| formula | space group | system | method | remark | result |
|---|---|---|---|---|---|
| alpha-alumina | - | defect pair of Ge substituting for Al and a vacant Al site (GeAl–VAl), charge -1, spin 1/2, about C1 symmetry, nucleus: Al with 6 O at 1.91 to 1.93 Å, part of the defect, 3.75 Å from the atom with the most spin | PBEsol on HSE06 geometries | the isotropic part lacks core polarization | a$_{iso}$(²⁷Al) -0.66 MHz; ²⁷Al dipolar hyperfine coupling b (A$_∥$ = a$_{iso}$ + 2b) 0.27 MHz |
| a-In–Ga–Zn–O with cation ratio In:Ga:Zn = 1:1:4 | - | Ga atom (bonded to 4 O; to 5 O without the defect; 2.28 Å from the defect) at an O vacancy (charge +2; the missing O was bonded to 1 In, 1 Ga and 2 Zn; nearest metals Zn at 1.7 Å, Zn at 2.1 Å, Ga at 2.3 Å, In at 2.7 Å and Zn at 3.1 Å) | HSE06 on r2SCAN geometries | such values missed their lab check; a learned potential made the glass; the sign means little, as η is near 1 | quadrupole interaction constant C_Q of the ⁷¹Ga nucleus -21.7 MHz |
| monoclinic IGZO | P2/m, No. 10 | Sb substituting for Ga (SbGa), Ga and Zn ordered in rows, charge +1, spin 1/2, about Cs symmetry, nucleus: Zn with 4 O at 1.95 to 2.03 Å, 3.25 Å from the atom with the most spin, mean of 2 alike | hybrid DFT (HSE06) | this charge is never the stable one; the isotropic part lacks core polarization | smallest-magnitude principal value of the ⁶⁷Zn hyperfine tensor 5.65 MHz; ⁶⁷Zn HFC tensor eigenvalue of intermediate magnitude 5.82 MHz; principal component of A(⁶⁷Zn) with the largest absolute value 6.36 MHz |
| tetragonal zirconia | - | Ag substituting for Zr (AgZr) | DD-RSH-CAM | - | emission bandwidth at 300 K for electron capture by a center of charge -2 0.76 eV |